Simulation summary

Formula	Space group	Theory	Electron effective mass [mₑ]
SrSi2O5	Cmce, orthorhombic	DFT (r2SCAN)	0.45
Na2Ti3O7	P21/m, monoclinic	DFT (r2SCAN)	3.80
In3UBr7	P1, triclinic	r²SCAN+U	22.00
CCl4	P21/c, monoclinic	r²SCAN+rVV10	6.40
Li10B14O25Br2	F23	DFT (r2SCAN)	1.90
wurtzite BAs	P63mc, hexagonal	DFT (r2SCAN)	0.31
TlBiOSe	P4/nmm, tetragonal	r²SCAN+rVV10	0.21
K2LiBi	Cmcm	r²SCAN+rVV10	0.15
cubic K2SnBr6	Fm-3m, cubic	r²SCAN+rVV10	0.33
C20H17NO8S2	P1	r²SCAN+rVV10	27.00
Ba3MnU2S9	P-3m1, trigonal	r²SCAN+rVV10	4.00
Rb2TiSe3	Cmcm, orthorhombic	r²SCAN+rVV10	0.96